Computed values

Within ωB97M-V/SMD//B3LYP-D4, the third transition state for cleavage of the Mo–O bond in the MoO3 cluster model MoO2(OH)-OMoO2OH by HF2⁻ in aqueous solution (3 further explicit waters, etchant at 1 mol/L, a path on which the metal first binds the new group; at this point: Mo-O breaks) is found to have a Mo(central)–O(leaving) Wiberg index of 0.05.